Calculated properties

Within HSE06 on r2SCAN geometries, a Ga atom (bonded to 5 O; 3.85 Å from the defect) at an O vacancy (charge 0; the missing O was bonded to 3 Ga; nearest metals Ga at 1.5 Å, Ga at 1.6 Å, Ga at 2.2 Å, Ga at 3.1 Å and Zn at 3.5 Å) in amorphous gallium zinc oxide with an atomic Ga:Zn ratio of 5:1 (remark: such values missed their lab check; a learned potential made the glass) is found to have a ⁷¹Ga quadrupole coupling constant (C_Q) of 10.2 MHz.
Within r2SCAN with semicore states, a Ga atom (bonded to 5 O at 1.85 to 2.12 Å) in amorphous In-Ga oxide (In:Ga = 1:5) (defect-free, quenched sample 3) (remark: such values missed their lab check; a learned potential made the glass; the sign means little, as η is near 1) is found to have a ⁷¹Ga quadrupole coupling constant (C_Q) of 16.7 MHz.
A Ga atom (bonded to 4 O; 3.71 Å from the defect) at an O vacancy holding one H (charge -1; as H on metal; the missing O was bonded to 3 Ga; nearest metals Ga at 1.7 Å, Ga at 1.9 Å, Ga at 2.1 Å, Ga at 3.1 Å and Ga at 3.3 Å) in amorphous Ga2O3 was studied in LAK on r2SCAN geometries (remark: such values missed their lab check; a learned potential made the glass; metals trap two of the electrons; includes a lasting rearrangement of the glass), where its ⁷¹Ga quadrupole coupling constant (C_Q) equals -15.1 MHz.